trigonal Ca₂H₂(CN₂) (P-3m1, trigonal) by r2SCAN+rVV10 → lowest optical phonon frequency at Γ 94 cm^-1, highest optical phonon frequency for q → 0 including the nonanalytic term 2209 cm^-1
orthorhombic KOH (Cmc2₁, orthorhombic) by HSE → calculated smallest direct band-gap energy E_g,dir 5.62 eV
cubic Cs₃SbO₄ (I-43m, cubic) by the Bethe-Salpeter equation (on r2SCAN's bands) → S_1 exciton binding energy (BSE) 1.444 eV, E(first bright exciton) − E(S_1) 316 meV, total oscillator strength density of the lowest-lying bright exciton 3.59 per nm³, E(S_1) − E(T_1) 387.0 meV
CaTa2S4 (Imm2) by r²SCAN → calculated smallest direct band-gap energy E_g,dir 0.86 eV
LaB2C2 (P4/mbm) by r²SCAN → E_form -0.52 eV atom⁻¹
tetragonal BaPtAlSi₂ (I4mm, tetragonal) by r²SCAN → E_form -0.64 eV atom⁻¹
CuGaI4 (Pban) by vdW-DF-cx → magnetic moment per atom 0.00 Bohr magnetons per atom
hexagonal Ni₂ZrSi (P6₃/mmc, hexagonal) by r²SCAN → crystal density 7.16 g/cm3, E_compound − E_competing phases 44 meV per atom, atomisation energy per atom 5.68 eV atom⁻¹, electronic DOS g(E_F) 0.63 per eV per atom
cubic CuAl (P2₁3, cubic) by r²SCAN → E_form -0.17 eV atom⁻¹ [experiment: CuAl (η2, C2/m): formation enthalpy = -39.9 kJ/mol]
tetragonal Pd₅InSb (P4/mmm, tetragonal) by GGA-PBE → crystal density 10.27 g/cm3, E_compound − E_competing phases -14 meV per atom, atomisation energy per atom 3.84 eV atom⁻¹, electronic DOS g(E_F) 0.18 per eV per atom
cubic Y₄SbTe₃ (Pm-3m, cubic) by r²SCAN → magnetic moment per atom 0.00 Bohr magnetons per atom
Pd2Tl (P63/mmc) by r²SCAN → total solar absorptance of a smooth, flat surface 35 %, quasi-static Q_LSPR (−ε_1/ε_2) at 633 nm 0.49, reflectivity at 633 nm 60 %, light transmittance τ_v of a layer of thickness 10 nm under daylight illumination 32 %
orthorhombic SrTeS₃ (P2₁2₁2₁, orthorhombic) by r²SCAN → atomic volume 28.1 A^3/atom
orthorhombic SrRh₂O₄ (Pmmn, orthorhombic) by r²SCAN → crystal density 6.40 g/cm3, E_compound − E_competing phases 54 meV per atom, atomisation energy per atom 4.98 eV atom⁻¹
orthorhombic CsCu₁₂Se₁₂ (Fmmm, orthorhombic) by r2SCAN+rVV10, for the best-conducting or the mean polarisation → ħω_p of the lowest plasmon (most conductive polarisation or polarisation average) 2.08 eV
MgCdIn (P4mm) by r2SCAN, for the best-conducting or the mean polarisation → ħω_p of the lowest plasmon (most conductive polarisation or polarisation average) 10.33 eV